## Zn2SbNi3O8 (No. 166)
r²SCAN results
remark: not the ground state
cell length a: 5.897 Å
c: 14.86 Å

## copper germanium sulphide (No. 44), Te-on-S substitution (next to 2 Cu and 2 Ge), 1 out of 15
r²SCAN results
cell length a: 3.779 Å
cell parameter along the b axis: 11.18 Å
c: 5.339 Å
average of the 4 shortest interatomic distances from the doping site: 2.582 Å
volume change per atom: 2.722 %

## Au4Ag5InSn2 (No. 156), Ga-on-Sn substitution (site 1 of 2), 1 out of 8
r²SCAN results
cell length a: 3.066 Å
c: 28.18 Å
average of the 12 shortest interatomic distances from the doping site: 2.997 Å
volume change per atom: -0.937 %

## ordered Sn0.4375Ge0.3125Si0.25 (No. 1)
PBEsol results
cell length a: 4.250 Å
cell parameter along the b axis: 7.302 Å
c: 14.06 Å

## KRhSe2 (No. 160), Mn-on-Rh substitution, doped with 14.3% manganese
r²SCAN results
cell length a: 3.839 Å
c: 21.82 Å
average of the 6 shortest interatomic distances from the doping site: 2.620 Å
volume change per atom: 0.902 %

## La2NiAl4Ge2 (No. 139), Sr-on-La substitution, 1 out of 8
r²SCAN results
cell length a: 4.261 Å
c: 20.05 Å
average of the 9 shortest interatomic distances from the doping site: 3.196 Å
volume change per atom: 0.215 %

## Na2LiRhH6 (No. 164), Ca-on-Na substitution, 1 out of 6
r²SCAN results
cell length a: 5.139 Å
c: 4.943 Å
average of the 9 shortest interatomic distances from the doping site: 2.484 Å
volume change per atom: -1.924 %

## ordered Cd0.25Hg0.75Te (No. 31), Ag-on-Hg substitution (site 2 of 2), 1 out of 12
r²SCAN results
cell length a: 9.226 Å
cell parameter along the b axis: 7.991 Å
c: 7.622 Å
average of the 4 shortest interatomic distances from the doping site: 2.771 Å
volume change per atom: -1.045 %

## TaCr2 (No. 227), Fe-on-Ta substitution, 1 out of 8
r²SCAN results
cell length a: 6.863 Å
average of the 16 shortest interatomic distances from the doping site: 2.849 Å
volume change per atom: -1.322 %

## Hf3Ru4Al (No. 166), W-on-Hf substitution (14-fold site), 1 out of 12
r²SCAN results
cell length a: 4.473 Å
c: 21.99 Å
average of the 14 shortest interatomic distances from the doping site: 2.888 Å
volume change per atom: -0.682 %

## Sr2CaCu2 (No. 127), La-on-Ca substitution, 1 out of 6
r²SCAN results
cell length a: 8.065 Å
c: 4.615 Å
average of the 4 shortest interatomic distances from the doping site: 3.224 Å
volume change per atom: -0.014 %

## β-molybdenum diboride (No. 166), Hf-on-Mo substitution, 1 out of 8
r²SCAN results
cell length a: 3.022 Å
c: 21.14 Å
average of the 10 shortest interatomic distances from the doping site: 2.394 Å
volume change per atom: 1.907 %

## Mg3Pt3Al2 (No. 193), Sn-on-Al substitution, 1 out of 8
r²SCAN results
cell length a: 7.645 Å
c: 5.294 Å
average of the 8 shortest interatomic distances from the doping site: 2.753 Å
volume change per atom: 1.797 %

## TiGeSe6 (No. 2), Y-on-Ti substitution, 1 out of 4
r²SCAN+D3(BJ) results
cell length a: 3.653 Å
cell parameter along the b axis: 6.964 Å
c: 16.23 Å
average of the 8 shortest interatomic distances from the doping site: 2.851 Å
volume change per atom: 4.060 %

## Cu3AsS4 (P-43m), B substituting for Cu, 1 in 12
r²SCAN results
cell length a: 5.253 Å
average of the 4 shortest interatomic distances from the doping site: 1.906 Å
volume change per atom: -0.274 %

## Sr2HfCoO6 (No. 139), N-on-O substitution, 1 out of 18
PBEsol results
cell length a: 5.523 Å
c: 7.813 Å
average of the 2 shortest interatomic distances from the doping site: 1.947 Å
volume change per atom: 0.687 %

## lutetium vanadate (No. 15), Ga-on-vanadium substitution, 1 out of 4
HSE06 results
cell length a: 5.018 Å
c: 11.05 Å
average of the 4 shortest interatomic distances from the doping site: 1.862 Å
volume change per atom: 1.970 %

## CuHg2AlSe4 (No. 82)
r²SCAN results
cell length a: 5.918 Å
c: 11.53 Å

## Ni2Mo3O8 (No. 186), In-on-Ni substitution (6-fold site), 1 out of 4
r²SCAN results
remark: doubtful: the cells may differ in a second way, such as a distortion that only some of them made, so their differences needn't come from the stated change
cell length a: 5.733 Å
c: 10.36 Å
average of the 6 shortest interatomic distances from the doping site: 2.204 Å
volume change per atom: 4.791 %

## YPdSn (No. 157), Ni-on-Pd substitution (next to 6 Sn and 3 Y), 1 out of 9
r²SCAN results
cell length a: 7.482 Å
c: 3.987 Å
average of the 9 shortest interatomic distances from the doping site: 2.813 Å
volume change per atom: -1.099 %

## TiVSnS6 (No. 146)
r²SCAN+D3(BJ) results
cell length a: 6.077 Å
c: 16.97 Å
theoretical density: 3.763 g/cc
nearest-neighbor distance averaged over all atoms: 2.344 Å
mean interlayer distance: 5.655 Å

## ordered Sb2S1.5Se0.5Te (No. 160)
rVV10 results
cell length a: 4.137 Å
c: 57.45 Å

## Sr8Bi4OF2 (No. 139), Sn-on-Bi substitution (14-fold site), 1 out of 8
r²SCAN results
cell length a: 4.965 Å
c: 36.69 Å
average of the 14 shortest interatomic distances from the doping site: 3.684 Å
volume change per atom: 0.220 %

## ordered CuBS0.5Se1.5 (No. 5)
r²SCAN results
cell length a: 10.74 Å
cell parameter along the b axis: 5.264 Å
c: 5.167 Å